Simulation summary

| compound | case | theory | remark | O 1s binding energy shift without final-state effects, relative to the O average in the defect-free film [eV] | O 1s binding energy shift without final-state effects, relative to the same atom in the absence of the defect [eV] |
|---|---|---|---|---|---|
| amorphous ternary oxide containing gallium and zinc in a mole ratio of 1 to 1 | O atom (bonded to 1 Ga and 3 Zn; 3.43 Å from the defect) at an O vacancy (charge 0; the missing O was bonded to 2 Ga and 1 Zn; nearest metals Ga at 1.2 Å, Ga at 1.6 Å, Zn at 2.1 Å, Zn at 2.8 Å and Ga at 3.2 Å) | r²SCAN | not checked against measurements; a learned potential made the glass; with the core hole its sign may differ | 0.47 | 0.05 |
| amorphous 1:4:1 indium-gallium-zinc oxide | O atom (bonded to 1 In, 1 Ga and 1 Zn; 2.82 Å from the defect) at an O vacancy (charge +2; the missing O was bonded to 1 In and 2 Ga; nearest metals Ga at 2.6 Å, In at 2.6 Å, Ga at 2.8 Å, Ga at 3.0 Å and Ga at 3.2 Å) | r²SCAN | not checked against measurements; a learned potential made the glass; without the cell's charged background, about 0.2 eV higher per unit of positive charge; with the core hole its sign may differ | -0.34 | 0.19 |
| amorphous In-Ga oxide (In:Ga = 3:1) | O atom (bonded to 2 In and 2 Ga; 2.70 Å from the defect) at interstitial H (charge -1; as H on metal; nearest metals Ga at 1.6 Å, Ga at 2.9 Å, In at 2.9 Å, In at 3.0 Å and Ga at 3.2 Å) | r²SCAN | not checked against measurements; a learned potential made the glass; usually not the lowest form at this charge; without the cell's charged background, about 0.2 eV higher per unit of positive charge; with the core hole its sign may differ | -0.10 | -0.21 |
| amorphous 3:2:1 indium-gallium-zinc oxide | O atom (bonded to 4 In; 2.88 Å from the defect) at an O vacancy holding one H (charge -1; as H on metal; the missing O was bonded to 3 In; nearest metals In at 1.9 Å, In at 2.0 Å, In at 2.4 Å, In at 3.0 Å and Ga at 3.5 Å) | r²SCAN | not checked against measurements; a learned potential made the glass; metals trap two of the electrons, and in HSE06 such forms are almost never as stable as charge +1; without the cell's charged background, about 0.2 eV higher per unit of positive charge; with the core hole its sign may differ | 0.33 | 0.05 |
| amorphous 5:1:6 indium-gallium-zinc oxide | O atom (neighbours Zn at 1.88 Å (which has 4 O), Zn at 1.95 Å (4 O), In at 2.14 Å (4 O); 2.34 Å from the defect) at an O vacancy with one H 2.6 Å away (charge -1; as H on metal; the missing O was bonded to 2 In and 2 Zn; the metals nearest to the vacant site are In at 1.6 Å, In at 1.9 Å, Zn at 2.6 Å, Zn at 2.7 Å and Zn at 2.9 Å) | r²SCAN | not checked against measurements; a learned potential made the glass; it may ionize in a larger cell; metals trap two of the electrons, and in HSE06 such forms are almost never as stable as charge +1; without the cell's charged background, about 0.2 eV higher per unit of positive charge; with the core hole its sign may differ | -0.58 | -1.01 |
| amorphous ternary oxide containing indium and gallium in a mole ratio of 1 to 5 | O atom (of a hydroxyl; neighbours Ga at 1.87 Å (which has 4 O), Ga at 2.29 Å (5 O); H at 0.969 Å; 0.97 Å from the defect) at interstitial H (charge -1; as a hydroxyl; nearest metals Ga at 2.4 Å, Ga at 2.6 Å, Ga at 2.7 Å, Ga at 2.7 Å and Ga at 2.8 Å) | r²SCAN | not checked against measurements; a learned potential made the glass; metals trap two of the electrons, and in HSE06 such forms are almost never as stable as charge +1; without the cell's charged background, about 0.2 eV higher per unit of positive charge; with the core hole its sign may differ | 0.59 | 0.22 |
| am-Ga2O3 | O atom (bonded to 3 Ga; 3.49 Å from the defect) (the lower in shift of 2 such) at interstitial H (charge -1; as H on metal; nearest metals Ga at 1.7 Å, Ga at 1.9 Å, Ga at 2.8 Å, Ga at 3.2 Å and Ga at 3.3 Å) | r²SCAN | not checked against measurements; a learned potential made the glass; usually not the lowest form at this charge; without the cell's charged background, about 0.2 eV higher per unit of positive charge; with the core hole its sign may differ | -0.61 | -0.27 |
| amorphous 2:3:1 indium-gallium-zinc oxide | O atom (bonded to 2 In, 1 Ga and 1 Zn; 3.43 Å from the defect) at an O vacancy holding two H (charge +2; as one H on metal and a hydroxyl; the missing O was bonded to 2 In and 1 Ga; nearest metals Ga at 1.8 Å, In at 2.1 Å, In at 2.5 Å, Ga at 2.9 Å and Zn at 3.1 Å) | r²SCAN | not checked against measurements; a learned potential made the glass; without the cell's charged background, about 0.2 eV higher per unit of positive charge; with the core hole its sign may differ | 0.43 | 0.02 |
| amorphous 2:1:2 indium-gallium-zinc oxide | O atom (bonded to 2 In and 2 Zn; 3.01 Å from the defect) at an O vacancy (charge +2; the missing O was bonded to 1 In, 1 Ga and 2 Zn; nearest metals Ga at 2.1 Å, Zn at 2.4 Å, In at 2.6 Å, Zn at 2.8 Å and In at 3.1 Å) | r²SCAN | not checked against measurements; a learned potential made the glass; includes a lasting rearrangement of the glass; without the cell's charged background, about 0.2 eV higher per unit of positive charge; with the core hole its sign may differ | -0.05 | 0.06 |
| amorphous ternary oxide containing indium and gallium in a mole ratio of 2 to 1 | O atom (bonded to 2 In and 1 Ga; 2.92 Å from the defect) at an O vacancy holding one H (charge +1; as H on metal; the missing O was bonded to 2 In and 2 Ga; nearest metals Ga at 1.8 Å, Ga at 2.6 Å, In at 2.7 Å, Ga at 3.5 Å and Ga at 3.5 Å) | r²SCAN | not checked against measurements; a learned potential made the glass; includes a lasting rearrangement of the glass; without the cell's charged background, about 0.2 eV higher per unit of positive charge; with the core hole its sign may differ | -0.29 | -0.03 |
| amorphous Ga-Zn oxide (Ga:Zn = 2:1) | O atom (bonded to 2 Ga and 1 Zn; 3.32 Å from the defect) at interstitial H (charge -1; as H on metal; nearest metals Ga at 1.6 Å, Ga at 2.5 Å, Zn at 2.6 Å, Ga at 2.9 Å and Ga at 3.1 Å) | r²SCAN | not checked against measurements; a learned potential made the glass; usually not the lowest form at this charge; without the cell's charged background, about 0.2 eV higher per unit of positive charge; with the core hole its sign may differ | -0.04 | -0.08 |
| amorphous In-Zn oxide (In:Zn = 1:3) | O atom (bonded to 1 In and 3 Zn; 3.35 Å from the defect) at interstitial H (charge +1; as a hydroxyl; nearest metals Zn at 2.4 Å, In at 2.5 Å, Zn at 2.5 Å, In at 2.6 Å and Zn at 3.0 Å) | r²SCAN | not checked against measurements; a learned potential made the glass; without the cell's charged background, about 0.2 eV higher per unit of positive charge; with the core hole its sign may differ | 0.05 | 0.01 |
| amorphous 5:1:3 indium-gallium-zinc oxide | O atom (bonded to 1 In, 1 Ga and 1 Zn; 3.56 Å from the defect) at an O vacancy (charge +2; the missing O was bonded to 2 In and 1 Ga; nearest metals In at 1.4 Å, In at 2.5 Å, Zn at 2.9 Å, Ga at 3.0 Å and Zn at 3.3 Å) | r²SCAN | not checked against measurements; a learned potential made the glass; includes a lasting rearrangement of the glass; without the cell's charged background, about 0.2 eV higher per unit of positive charge; with the core hole its sign may differ | 0.47 | 0.14 |
| amorphous In-Zn oxide (In:Zn = 1:1) | O atom (bonded to 4 In; 3.45 Å from the defect) at an O vacancy with one H 4.1 Å away (charge -1; as H on metal; the missing O was bonded to 2 In and 2 Zn; the metals nearest to the vacant site are Zn at 1.6 Å, In at 1.8 Å, In at 2.5 Å, In at 3.1 Å and Zn at 3.3 Å) | r²SCAN | not checked against measurements; a learned potential made the glass; metals trap two of the electrons, and in HSE06 such forms are almost never as stable as charge +1; without the cell's charged background, about 0.2 eV higher per unit of positive charge; with the core hole its sign may differ | 0.10 | -0.28 |
| a-InGaZnO4 cooled at a rate of 3 × 10¹² K/s | O atom (bonded to 1 In, 1 Ga and 1 Zn; to 2 In, 1 Ga and 1 Zn without the defect; 2.78 Å from the defect) at an O vacancy holding one H (charge +1; as H on metal; the missing O was bonded to 1 In, 1 Ga and 1 Zn; nearest metals Zn at 1.8 Å, In at 2.0 Å, Ga at 2.5 Å, Ga at 3.3 Å and In at 3.7 Å) | r²SCAN | not checked against measurements; a learned potential made the glass; without the cell's charged background, about 0.2 eV higher per unit of positive charge; with the core hole its sign may differ | -0.37 | 0.14 |
| amorphous 1:1:4 indium-gallium-zinc oxide | O atom (bonded to 2 Ga and 1 Zn; 2.82 Å from the defect) at an O vacancy holding one H (charge -1; as H on metal; the missing O was bonded to 1 In, 1 Ga and 2 Zn; nearest metals Ga at 1.9 Å, Zn at 2.1 Å, In at 2.4 Å, Zn at 2.6 Å and In at 3.3 Å) | r²SCAN | not checked against measurements; a learned potential made the glass; it may ionize in a larger cell; metals trap two of the electrons, and in HSE06 such forms are almost never as stable as charge +1; without the cell's charged background, about 0.2 eV higher per unit of positive charge; with the core hole its sign may differ | -0.19 | -0.01 |